Compound & Symmetry & System & Method & Remark & Result \\
\hline
Co & P63/mmc & interstitial N at the basal ⟨a⟩ edge dislocation, Burgers vector 1/3⟨11-20⟩, line along ⟨1-100⟩, glide plane (0001), one defect per 8.7 Å of line & r2SCAN on RPBE geometries & this method missed its lab check in other metals; this method wrongly puts fcc cobalt below hcp & binding energy to the dislocation (positive = attractive) 0.18 eV \\
reaction acac* → CH3C(O)CHC(CH2)O* + H* on Si-terminated MnP-type RhSi(011) (axes b < a < c) & - & acac: acetylacetonate & rev-vdW-DF2 & not checked against measurements & energy of reaction with all species adsorbed separately -0.22 eV \\
initially bare TiN(100), then modified (N replaced by 2 O: 8.4 per nm²) & - & recoil ejection of O from the surface, outermost O atom with 2 O-Ti bonds to the surface, recoil along the outward surface normal, 0.71 nm² cell, 0 K & r2SCAN molecular dynamics & not checked against measurements & outward kinetic energy of escaped oxygen (estimated, 11.01 eV recoil) 0.38 eV; outward kinetic energy of escaped oxygen (estimated, 13.27 eV recoil) 2.98 eV \\
monoclinic (P21/c) Hf0.5Zr0.5O2 with Ta on 3.12% of the cation sites and N on 1.56% of the anion sites & - & stress-free, one quasi-random Zr16Hf15TaO63N cell & HSE06 hybrid DFT & not checked against measurements & smallest pseudocubic lattice constant 5.135 Å; length of the middle pseudocubic axis 5.180 Å; max(a$_{pc}$, b$_{pc}$, c$_{pc}$) 5.312 Å \\
unsupported 6-cation-layer slab model of the rutile (P42/mnm) TiO$_2$ (100) surface & - & 2×2 cell, with 1 × (O replaced by 2 F) on each face per 54 Å² cell & r2SCAN+rVV10 & not checked against measurements & γ$_{surf}$ (mean of both faces, relative to the crystal and free HF and H2O at 0 K) 0.67 J m⁻²; formation energy of the F-substituted slab from the clean slab and HF with loss of H$_2$O, per O replaced by 2 F (negative if favourable) -1.674 eV; magnitude of the vacuum-level step across the film 0.03 eV; ionisation energy change ΔIE from the bare film (bulk band-edge reference, two-face average) 0.18 eV \\
H-covered Si(001)-2×1 with unrebonded SB steps & - & reaction SiHCl(g) + H* → SiH2Cl* (insertion in a surface bond) at a surface Si atom at a step's edge, lateral cell area of 4.73 nm² & HSE06-D3(BJ)//r2SCAN+rVV10 & not checked against measurements & adsorption energy prior to reaction, negative for binding -0.96 eV; E$_{rxn}$ (product vs. separated reactants) -2.52 eV \\
the gas-phase dissociative ionization e⁻ + MnCl(CO)4 → MnCl(CO)3 + CO⁺ + 2 e⁻ & - & - & PBE0-D3(BJ)//ωB97X-D3(BJ) & not checked against measurements & thermochemical reaction threshold ΔE(0 K) 15.03 eV \\
gas-phase dissociation ZrCl3(NEtMe) → ZrCl2(NEtMe) + Cl & - & - & ωB97M-V//ωB97X-D3(BJ) & not checked against measurements & bond dissociation energy D_0 5.03 eV \\
CO$_2$ adsorbed on amorphous Si$_3$N$_4$ with 4.3 NH$_2$ and 4.3 NH per nm² & - & coverage 0.86 per nm², reacted: CH2NO2 (with NH2 from the surface, on Si) & rev-vdW-DF2//r2SCAN+rVV10 & not checked against measurements; one small patch, and a learned potential made the glass; the surface is metastable, as it has a lower form; other products may be lower & reactive adsorption energy relative to the gas-phase molecule (negative = exothermic) -0.65 eV \\
a-In–Ga–Zn–O with cation ratio In:Ga:Zn = 10:1:1 & - & O atom (neighbours In at 2.13 Å (which has 5 O), In at 2.15 Å (6 O), In at 2.19 Å (5 O), Zn at 2.24 Å (4 O)), quenched structure 2, no defects, broadening of 1 eV, energy axis shifted so the ZnO peak matches experiment & r2SCAN with half a core hole & not checked against measurements; a learned potential made the glass & O K-edge XAS peak cross-section (1st of 3 peaks) 1.31 Mb; X-ray absorption cross-section σ at the 2nd of 3 O K-edge peaks 0.87 Mb; absolute height of the 3rd of 3 oxygen K-edge absorption peaks 0.44 Mb \\
1T-hafnium disulphide & P$\bar{3}$m1, #164 & $\mathrm{Ru_{Hf}}$ & HSE06 hybrid DFT & less sure for a partly filled d or f shell & acceptor ionization energy (-1/0) 0.59 eV; (-1/0) thermodynamic transition level below the conduction band edge 1.24 eV; (-2/-1) thermodynamic transition level above the valence band edge 1.29 eV; (-2/-1) thermodynamic transition level below the conduction band edge 0.54 eV \\
gaseous SiCl2(thf) & - & name: dichloro(tetrahydrofuran)silicon & binary-encounter-Bethe (BEB) theory on Hartree-Fock orbitals with an ωB97M-V threshold & not checked against measurements & maximum total electron-impact ionization cross section 20.3 Å²; electron energy at which the ionization cross section peaks 73 eV \\
bare W(110) slab & - & surface W atom (bonded to 10 W, and to N of the adsorbate; 0.1 Å above the adsorbate-free surface's top heavy atom; one of 3 alike) beside the adsorbed product of the step Hf(NMe2)4 → Hf(NMe2)3* + NMe2*, at a coverage of 0.88/nm² & r2SCAN+rVV10 & the product may have lower forms & shortest W-W bond distance 2.73 Å; longest W–W bond length 3.23 Å; length of the W-N bond to the adsorbed species 2.26 Å \\
GaAs (F-43m) with C on 6.25% of the As sites (1.4×10²¹ cm⁻³) & - & periodic array of neutral dopants, at the undoped r2SCAN lattice, no spin-orbit coupling & LAK on r2SCAN geometries & not checked against measurements & ΔE$_V$ on doping (host-core aligned) 0.064 eV; spectral weight retained by the valence band edge 96 %; C contribution to the valence band maximum 3.6 %; conduction-band shift ΔE$_c$ relative to the undoped crystal, aligned at the host cores -0.214 eV; remaining spectral weight at the bottom of the conduction band 91 %; carbon character of the conduction band edge 4.7 % \\
Al(CH$_3$CH(CH$_2$)CH$_3$)(acac)_ads → Al(CH$_3$CH(CH$_2$)CH$_3$)_ads + acac_ads on a RhAl(110) slab with a mixed Al/Rh surface layer & - & acac: acetylacetonate & harmonic transition-state theory on optB88-vdW//rev-vdW-DF2 & the same calculation in rev-vdW-DF2 missed its lab check on barriers; no saddle was found on the path & decadic logarithm of the forward rate coefficient in s⁻¹ at 200 °C -0.3; decadic logarithm of the forward rate coefficient in s⁻¹ at 300 °C 2.3; decadic logarithm of the forward rate coefficient in s⁻¹ at 400 °C 4.2; log10 of the backward rate constant in site⁻¹ s⁻¹ at 300 °C and unit coverages 9.4 \\
the gas-phase dissociative electron attachment e⁻ + P(tBu) → P⁻ + tBu & - & - & r2SCAN-D4//ωB97X-D3(BJ) & not checked against measurements & thermochemical reaction threshold ΔE(0 K) 1.49 eV \\
one He atom on free-standing monolayer 1T-HfS2 with one S vacancy in the upper face & - & - & HSE06-D3(BJ) on r2SCAN+rVV10 geometries & r2SCAN+rVV10 missed its lab check on the few such cases measured; partly strain, at r2SCAN+rVV10's lattice constant & energy at the translocation transition state relative to the isolated gas species and membrane 2.22 eV; barrier to pass through the sheet from its physisorption well on the upper side 2.25 eV \\
polar orthorhombic (Pca21) Hf0.5Zr0.5O2 with Lu on 6.25% of the cation sites and compensating vacancies on 1.56% of the O sites & - & (001) film at +2% biaxial strain, one quasi-random Hf15Zr15Lu2O63 cell, single domain, axis 1 the long one and 3 along the polarization as counted from fluorite & DFT-LDA & not checked against measurements & e33 -1.95 C m⁻²; e31 -1.87 C m⁻²; e32 -1.57 C m⁻²; e15 -0.36 C m⁻²; e24 0.56 C m⁻² \\
a-In–Ga–Zn–O with cation ratio In:Ga:Zn = 2:2:1 & - & O atom (bonded to 2 In and 1 Ga; 2.77 Å from the defect) at interstitial H (charge -1; as H on metal; nearest metals Zn at 1.7 Å, Ga at 1.7 Å, Ga at 3.1 Å, Ga at 3.4 Å and Zn at 3.5 Å) & LAK on r2SCAN geometries & such values missed their lab check; a learned potential made the glass; usually not the lowest form at this charge & ¹⁷O quadrupole coupling C_Q (eQV_zz/h) 4.53 MHz \\
am-InGaZnO$_4$ with a surface OH concentration of 6.9 per nm² & - & Zr atom (in C8H25N4Zr; bonded to 4 N, and to 2 O of the surface) of reacted Zr(NMe2)4 (turned into C8H25N4Zr (with H from the slab, on Ga and O)), at a coverage of 0.86/nm² & PBEsol ΔSCF on r2SCAN+rVV10 geometries & its lab check passed, but had no case like this; one small patch, and a learned potential made the glass; the surface is metastable, as it has a lower form; its calibration, in a metal, may not carry over; other products may be lower; less sure for a transition metal in a compound & Zr 3d5/2 XPS binding energy referred to the vacuum level of the surface before adsorption and calibrated to a single measured peak 185.22 eV \\
gas-phase ion-pair formation e⁻ + P2 → P⁺ + P⁻ + e⁻ & - & parent molecule: diphosphorus & ωB97M-V//ωB97X-D3(BJ) & not checked against measurements & thermochemical reaction threshold ΔE(0 K) 14.57 eV \\
gas-phase dissociative ionization e⁻ + GeCl4(NHMe2) → GeCl4⁺ + HNMe2 + 2 e⁻ & - & - & ωB97M-V//ωB97X-D3(BJ) & not checked against measurements & thermochemical reaction threshold ΔE(0 K) 11.67 eV \\
Cu(111) (clean surface) & - & dichlorobis(cyclopentadienyl)hafnium adsorbed on a full inhibitor layer of acetic acid (bound by AcOH → C2H3O2* + ½ H2; 6.7 per nm²), less one molecule per cell,, slab cell with a surface area of 1.48 nm² & transition-state theory on optB88-vdW//r2SCAN+rVV10 & not checked against measurements; the inhibitors move aside, over an unknown barrier; with estimated vibrations & Arrhenius activation energy of molecular desorption at 250 °C 0.66 eV; log10 of the rate coefficient for molecular desorption in s⁻¹ at 150 °C 9.7; log10 of the rate coefficient for molecular desorption in s⁻¹ at 250 °C 11.2; log10 of the rate coefficient for molecular desorption in s⁻¹ at 350 °C 12.3 \\
a-In–Ga–Zn–O with cation ratio In:Ga:Zn = 5:1:3 & - & O atom (bonded to 3 In; to 4 In without the defect; 3.58 Å from the defect) at an O vacancy holding one H (charge -1; as H on metal; the missing O was bonded to 3 In and 1 Zn; nearest metals In at 1.9 Å, Zn at 2.3 Å, In at 2.3 Å, In at 2.5 Å and In at 3.7 Å) & r2SCAN meta-GGA & such values missed their lab check; a learned potential made the glass; it may ionize in a larger cell; metals trap two of the electrons, and in HSE06 such forms are almost never as stable as charge +1; the sign means little, as η is near 1 & ¹⁷O quadrupole coupling C_Q (eQV_zz/h) 3.78 MHz; quadrupolar asymmetry parameter η$_Q$ 0.93 \\
surface reaction NH$_3$(ads) → NH$_2$(ads) + H(ads) on Cp-covered Rh(111) (1.3 Cp nm⁻²) & - & lateral cell area: 1.57 nm² & harmonic transition-state theory on r2SCAN+rVV10//rev-vdW-DF2 & the same calculation in rev-vdW-DF2 missed its lab check on clean surfaces' barriers; the slab's lower magnetic state isn't used & decadic logarithm of the forward rate coefficient in s⁻¹ at 200 °C 0.7; decadic logarithm of the forward rate coefficient in s⁻¹ at 300 °C 2.8; decadic logarithm of the forward rate coefficient in s⁻¹ at 400 °C 4.3; log10 of the backward rate constant in site⁻¹ s⁻¹ at 300 °C and unit coverages 2.4; log10 of the reactive sticking coefficient at 300 °C, neglecting site blocking by the layer -3.7 \\
Si$_2$N$_2$O (disilicon dinitride oxide) & Cmc2$_1$, #36 & $\mathrm{V_{N}}$, lowest-energy configuration for each charge state & HSE06 hybrid DFT & not checked against measurements & formation energy change ΔE$_{form}$ at the VBM for defect charge -1 and a -1.5% hydrostatic change in cell volume -7 meV; formation energy change ΔE$_{form}$ at the VBM for defect charge -1 and a +1.5% hydrostatic change in cell volume 9 meV; E$_{form}$(ε$_{biax}$ = -2%) − E$_{form}$(ε$_{biax}$ = 0), (001) plane, q = -1, E$_F$ = E$_V$ 290 meV; E$_{form}$(ε$_{biax}$ = +2%) − E$_{form}$(ε$_{biax}$ = 0), (001) plane, q = -1, E$_F$ = E$_V$ -294 meV; strain-induced shift in formation energy for charge state q = -1 with E$_F$ at the valence band maximum, uniaxial stress along [100], ε = -1% 26 meV; strain-induced shift in formation energy for charge state q = -1 with E$_F$ at the valence band maximum, uniaxial stress along [100], ε = +1% -38 meV \\
antiperovskite Sc$_3$TlC & - & geometry optimized at the r²SCAN level & LAK + Boltzmann transport with a constant mean free path & the same calculation in r2SCAN missed its lab check; its Fermi surface is small, so slight doping could change this greatly & Hall carrier concentration n$_H$ at 295 K (from the magnitude of the mean R$_H$) 0.0338 ×10²² cm⁻³; 295 K Hall mobility per nm of MFP 6.08 cm² V⁻¹ s⁻¹ \\
amorphous In-Ga-Zn oxide (In:Ga:Zn = 1:1:2) & - & In atom (bonded to 6 O at 2.10 to 2.28 Å), defect-free, quenched sample 3 & r2SCAN meta-GGA & such values missed their lab check, which had only other elements; a learned potential made the glass & ¹¹⁵In quadrupole coupling C_Q (eQV_zz/h) -128 MHz; quadrupolar asymmetry parameter η$_Q$ 0.87 \\
BaCu2P4 & Fddd & axes a < b < c & r2SCAN meta-GGA & - & unit-cell parameter a 5.436 Å; unit cell dimension b 10.202 Å; c-axis lattice parameter 18.945 Å \\
cyclo[CH(SiCl2)CHCHCHCH] adsorbed on Ni-terminated δ-Ni2Si(100) (axes b < a < c) & - & - & rev-vdW-DF2 & - & shortest adsorbate-to-substrate Si–Ni bond distance 2.24 Å; d$_{min}$(Si_ads-Si_surf) 2.92 Å; shortest adsorbate-to-substrate Cl–Ni bond distance 2.30 Å; shortest adsorbate-to-substrate C–Ni bond distance 2.06 Å; longest intra-adsorbate Cl-Si bond length 2.23 Å; d_Si–C of the adsorbed species 1.91 Å \\
wurtzite GaN with La on 8.33% of the cation sites & - & (0001) film at +3% biaxial strain, one quasi-random Ga44La4N48 cell, single domain & r2SCAN+rVV10 & - & clamped-ion piezoelectric constant e33 -0.79 C m⁻²; ion-relaxation contribution to e33 2.08 C m⁻²; unrelaxed-ion elastic constant C33 379 GPa \\
gaseous SnH2(NH2)2 & - & name: diamidodihydridotin & CCSD(T)//ωB97X-D3(BJ) & not checked against measurements; the ion is at best metastable & EA_ad -0.25 eV; first VDE of the corresponding monoanion 1.01 eV \\